First-principles data

## barium aluminum pentafluoride (BaAlF₅) (space group P2₁2₁2₁, orthorhombic)
r²SCAN results
formation energy: -4.07 eV per atom

## AlRbS₂ (space group I4̄, tetragonal)
HSE results
theoretical band gap: 3.90 eV

## NiWN2 (space group P63/mmc)
r²SCAN results
shear modulus: 163 GPa
Young's modulus: 415 GPa

## H₆NiYb (space group R3̄m, rhombohedral)
r²SCAN results
remark: the magnetic order is undecided
net magnetic moment: 0.01 μB per atom

## CeRe3B2 (space group P6/mmm)
r²SCAN results
density: 14.32 g/cm³
energy above competing phases: 162 meV/atom
cohesive energy: 6.70 eV/atom
states at Fermi level: 0.98 per eV per atom

## silver bismuth ditelluride (AgBiTe₂) (space group P6₃mc, hexagonal), nonmagnetic calculation
r2SCAN+rVV10 results
density: 7.33 g/cm³
cohesive energy: 2.85 eV/atom
experiment: AgBiTe2 (phase not stated): density 8.14 g/cm³ (X-ray density)

## corundum-type diindium trioxide
HSE results
theoretical band gap: 2.78 eV
experiment: band gap 3.0 eV (corundum type, approximate)

## B2 CoGa (space group Pm-3m), no spin
r²SCAN results
density: 9.29 g/cm³
cohesive energy: 3.94 eV/atom
states at Fermi level: 0.48 per eV per atom

## sodium lanthanum disulfide (NaLaS₂) (space group P6₃/mmc, hexagonal)
r²SCAN results
electronic permittivity by r2SCAN: 4.73

## AlMnY (space group P6̄2m, hexagonal)
r²SCAN results
density: 4.40 g/cm³
cohesive energy: 3.97 eV/atom
states at Fermi level: 0.301 per eV per atom

## beta-Cr2N (space group P-31m), no spin
GGA-PBE results
density: 6.77 g/cm³
cohesive energy: 4.89 eV/atom
states at Fermi level: 1.05 per eV per atom
experiment: Cr2N (hexagonal, P-31m): density 6.51 g/cm³ (theoretical), cohesive energy 4.78 eV per atom (atomization enthalpy at 298 K, thermochemical cycle)

## NiSi (space group Pmmn)
r2SCAN+rVV10 results
formation energy: -0.43 eV per atom
experiment: NiSi (Pnma): formation enthalpy -89.6 kJ/mol (298 K)

## Rb2CoH5 (space group Fmm2)
r²SCAN results
volume: 18.7 Å³ per atom

## InVMoO7 (space group R3)
r²SCAN results
net magnetic moment: 0.00 μB per atom

## Lu₂Os₅Si₂W (space group P4/mbm, tetragonal)
GGA-PBE results
volume: 16.1 Å³ per atom

## Ba₂O₉Ti₂Zr₃ (space group P4/mmm, tetragonal)
r²SCAN results
volume: 14.1 Å³ per atom